Computed values

Crystal  Symmetry  Case  Functional  off-centre shift of hafnium relative to the lattice site [angstrom]
indium gallium zinc oxide  R3m, rhombohedral  hafnium incorporated on the indium sublattice, ordered cell, defect charge +1  DFT (r2SCAN)  0.03
zinc blende Ge0.5Si0.5  -  hafnium incorporated on the germanium sublattice, ordered host, charge-neutral defect with hafnium relaxed off-center  DFT (r2SCAN)  0.77
C  Fd-3m  Hf on C's site, neutral  DFT (r2SCAN)  0.44
α-aluminum oxide  -  hafnium incorporated on the aluminum sublattice, uncharged, spin magnetic moment 1 μ_B  DFT (r2SCAN)  0.17